Computed values

formula; space group; theory; lowest Γ-point phonon frequency excluding acoustic modes (imaginary reported as negative) [cm⁻¹]
GaAlPSb; Pmm2; PET-OMat-S (machine-learned potential); 75.35